r2SCAN on HSE06 geometries gives a complex of selenium at the phosphorus position and a vacant phosphorus site (Se_P–Va_P) in cubic indium monophosphide (space group F-43m) (charge +1, spin 1/2, about C1 symmetry, nucleus: In with 2 P at 2.62 to 2.70 Å, 1 Se at 3.10 Å and 2 In at 3.14 to 3.29 Å, 3.14 Å from the atom with the most spin) (remark: this charge is never the stable one; the isotropic part lacks core polarization; in a test radical the isotropic part was over 25% off the all-electron value) a ¹¹⁵In isotropic hyperfine constant of -457 MHz and an anisotropic ¹¹⁵In hyperfine interaction constant b (A∥ = a + 2b) of 59.2 MHz.

DD-PBE0 on HSE06 geometries predicts that Ag on In's site in bixbyite In2O3 (space group Ia-3) (charge -1, spin 1/2, on the In site with 6 O at a mean 2.19 Å, about C2 symmetry, nucleus: In with 6 O at 2.09 to 2.22 Å, 3.43 Å from the atom with the most spin, mean of 2 alike) (remark: the isotropic part lacks core polarization) has a ¹¹⁵In isotropic hyperfine constant of -17.7 MHz and an anisotropic ¹¹⁵In hyperfine interaction constant b (A∥ = a + 2b) of 0.35 MHz.